Task: estimate the PBEsol result for Ta on C's site in 4H-SiC [P63mc] (4H polytype, quasi-cubic (k) C site, charge +2, 1 unpaired electron, Ta relaxed off the site) (remark: from a small supercell, whose images affect the defect strongly).
Answer: smallest eigenvalue of the on-site force-constant matrix of Ta 14.8 eV/Å², intermediate principal value of the onsite force-constant tensor Φ_ii of the tantalum atom 22.0 eV/Å² and on-site force constant of Ta along the stiffest direction 33.7 eV/Å²